CNH2* on Ru(0001); RPBE//rev-vdW-DF2 (remark: the same calculation in rev-vdW-DF2 missed its lab check); formation energy (gas-phase references: CH4, NH3, H2) 1.31 eV
CH3CHCHC* on Mo(110); rev-vdW-DF2 (remark: this method missed its lab check); ΔE_form (ref. CH4(g) and H2(g)) 2.42 eV